First-principles data

Neutral H at an interstitial site (H_i) in VTi3HfN5 (#8) (30-atom host supercell, chemical potentials taken from the elemental phases) was studied in DFT-HSE06 (remark: doubtful: it includes the strain energy of another functional's geometry), where its defect formation enthalpy ΔHf equals 2.1 eV.

Within DFT-HSE06, a neutral Ag-on-Bi antisite in Ag3Bi3ZrS8 (R-3m) (30-atom cell, from the pure elements) (remark: doubtful: it includes the strain energy of another functional's geometry) is found to have a defect formation enthalpy ΔHf of 1.9 eV.

Within SevenNet-0 (machine-learned potential), the neutral Ba vacancy (V_Ba) in Ba2GeTe2F2 (#115) (28-atom host supercell, chemical potentials taken from the elemental phases) is found to have a defect formation enthalpy ΔHf of 3.9 eV.

Within DFT-HSE06, the neutral Ru vacancy (V_Ru) in CuRu4Ti5 (#83) (30-atom host supercell, chemical potentials taken from the elemental phases) (remark: doubtful: it includes the strain energy of another functional's geometry) is found to have a defect formation enthalpy ΔHf of 3.4 eV.

Neutral N at an interstitial site (N_i) in TiZrSi (#129) (24-atom host supercell, chemical potentials taken from the elemental phases) was studied in SevenNet-l3i5 (machine-learned potential), where its defect formation enthalpy ΔHf equals -2.8 eV.

Within PET-OMAD-S+D3(BJ) (machine-learned potential), a neutral Zn vacancy (site 2 of 3) in CdHg2Zn3Te6 (Cm) (36-atom cell, from the pure elements) is found to have a defect formation enthalpy ΔHf of 1.6 eV.

The neutral Ca vacancy (V_Ca) (next to 12 Al and 4 Ca) in Al8Ca3Ba (#156) (36-atom host supercell, chemical potentials taken from the elemental phases) was studied in DFT-HSE06 (remark: doubtful: it includes the strain energy of another functional's geometry), where its defect formation enthalpy ΔHf equals 2.0 eV.

A neutral Cu-on-Ni antisite (Cu_Ni) (next to 7 Cu, 4 Ni and 1 Ta) in Cu5Ni6Ta (#10) (24-atom host supercell, chemical potentials taken from the elemental phases) was studied in PET-OMat-S (machine-learned potential), where its defect formation enthalpy ΔHf equals 0.2 eV.

A neutral P-on-Cu antisite (P_Cu) (4-fold site) in Cu2Zr2P3 (#2) (28-atom host supercell, chemical potentials taken from the elemental phases) was studied in MACE-MPA-0 (machine-learned potential), where its defect formation enthalpy ΔHf equals 1.7 eV.

Within DFT-PBEsol, a neutral Ir-on-Ti antisite (Ir_Ti) in Al3IrTi2 (#194) (36-atom host supercell, chemical potentials taken from the elemental phases) is found to have a defect formation enthalpy ΔHf of -0.2 eV.

A neutral Sn-on-Si antisite (site 2 of 5) in SnSi11 (C222) (48-atom cell, Si-rich) was studied in DFT-PBEsol, where its defect formation enthalpy ΔHf equals -0.1 eV.

Within SevenNet-l3i5 (machine-learned potential), a neutral Hf-on-Rh antisite in Hf3Rh3Ni2B (P-62m) (27-atom cell, from the pure elements) is found to have a defect formation enthalpy ΔHf of 1.5 eV.

A neutral Pb-on-Sn antisite (Pb_Sn) (site 1 of 2) in SnPbO3 (#15) (40-atom host supercell, chemical potentials taken from the elemental phases) was studied in DFT (LDA) (remark: doubtful: it includes the strain energy of another functional's geometry), where its defect formation enthalpy ΔHf equals 2.7 eV.

Within DFT-r2SCAN, a neutral Cs interstitial (Cs_i) in AuPdCs2O4 (#38) (32-atom host supercell, chemical potentials taken from the elemental phases) is found to have a defect formation enthalpy ΔHf of -2.1 eV.

The neutral Te vacancy (V_Te) (site 1 of 2) in Y8CGe3Te4 (#166) (32-atom host supercell, chemical potentials taken from the elemental phases) was studied in DFT-PBEsol (remark: doubtful), where its defect formation enthalpy ΔHf equals 2.7 eV.

A neutral Hg-on-Sn antisite (Hg_Sn) in SnHgS (#2) (36-atom host supercell, chemical potentials taken from the elemental phases) was studied in DFT (LDA) (remark: doubtful: it includes the strain energy of another functional's geometry), where its defect formation enthalpy ΔHf equals 0.6 eV.

A neutral Ti vacancy in KTiS2 (R3m) (28-atom cell, from the pure elements) was studied in SevenNet-0 (machine-learned potential), where its defect formation enthalpy ΔHf equals 2.4 eV.

Neutral O at an interstitial site (O_i) in HfCo2CSi (#63) (30-atom host supercell, chemical potentials taken from the elemental phases) was studied in DFT-HSE06 (remark: doubtful: it includes the strain energy of another functional's geometry), where its defect formation enthalpy ΔHf equals 0.5 eV.

Within LAK, neutral O at an interstitial site (O_i) in Y2SbTe (#166) (28-atom host supercell, chemical potentials taken from the elemental phases) (remark: doubtful: it includes the strain energy of another functional's geometry) is found to have a defect formation enthalpy ΔHf of -4.0 eV.

A neutral In interstitial (In_i) in Ga4In2N5As (#143) (36-atom host supercell, chemical potentials taken from the elemental phases) was studied in DFT-HSE06 (remark: doubtful: it includes the strain energy of another functional's geometry), where its defect formation enthalpy ΔHf equals 8.1 eV.

The neutral Ga vacancy (V_Ga) in Ga2Zn2MgBa (#164) (24-atom host supercell, chemical potentials taken from the elemental phases) was studied in DFT-r2SCAN (remark: doubtful), where its defect formation enthalpy ΔHf equals 1.1 eV.

Within r2SCAN+SOC, a neutral Zr vacancy (site 1 of 5) in HfZr5NbN7 (R3m) (42-atom cell, from the pure elements) (remark: doubtful: it includes the strain energy of another functional's geometry) is found to have a defect formation enthalpy ΔHf of 2.0 eV.

The neutral Cd vacancy (V_Cd) (site 1 of 2) in CdO (#59) (supercell size: 24 atoms, chemical potential limit: Cd-rich) was studied in revTPSS (remark: doubtful: it includes the strain energy of another functional's geometry), where its defect formation enthalpy ΔHf equals 4.8 eV.

The neutral Pt vacancy (V_Pt) (9-fold site) in Pt3CaP (#12) (30-atom host supercell, chemical potentials taken from the elemental phases) was studied in SevenNet-l3i5 (machine-learned potential), where its defect formation enthalpy ΔHf equals 1.5 eV.